Computed values

Q: What does DFT (PBEsol) give for HfAg3S4 [P-43m, No. 215]?
A: The bulk modulus is 27 GPa.

Q: What does DFT (PBEsol) give for Hf2Ru6C [Fm-3m, No. 225]?
A: The bulk modulus is 276 GPa.

Task: estimate the DFT (PBEsol) result for PtAuNi2Si2 [P3m1, No. 156].
Answer: bulk modulus 165 GPa

Task: estimate the DFT (LDA) result for GaIBr [C2/m, No. 12].
Answer: bulk modulus 15 GPa

Q: What does EAM (force field) give for WPt5 [P-62m, No. 189]?
A: The bulk modulus is 229 GPa.

Q: What does DFT (PBEsol) give for Ba2ZrTiN4 [P4mm, No. 99]?
A: The bulk modulus is 110 GPa.

Q: What does DFT (PBEsol) give for HfV3Si2C2 [P3m1, No. 156]?
A: The bulk modulus is 204 GPa.

Q: What does PET-OMAD-S (machine-learned potential) give for La2AuZnSi2 [P-6m2]?
A: The bulk modulus is 84 GPa.

Q: What does DFT (PBEsol) give for TaV5Pd4 [Cmmm] (remark: doubtful: it relaxed to a cell whose proportions differ from the given one's by over 8%)?
A: The bulk modulus is 203 GPa.

Task: estimate the DFT (PBEsol) result for SrScSb [P4/nmm, No. 129].
Answer: bulk modulus 43 GPa

Task: estimate the DFT (PBEsol) result for MgTa2C [R3m, No. 160].
Answer: bulk modulus 150 GPa

Task: estimate the SevenNet-l3i5 (machine-learned potential) result for NbRuMo4 [Cmm2].
Answer: bulk modulus 247 GPa